DFT results

r2SCAN gives an O atom (bonded to 2 In and 2 Zn; 3.88 Å from the defect) at interstitial H (charge -1; as a hydroxyl; nearest metals Zn at 2.7 Å, In at 2.7 Å, Ga at 3.0 Å, Ga at 3.1 Å and In at 3.2 Å) in reduced-density amorphous InGaZnO4 (ρ = 5.24 g cm⁻³) (remark: such values missed their lab check; a learned potential made the glass; metals trap two of the electrons, and in HSE06 such forms are almost never as stable as charge +1; includes a lasting rearrangement of the glass) a ¹⁷O quadrupole coupling C_Q (eQV_zz/h) of -3.37 MHz and a η (EFG) of 0.55.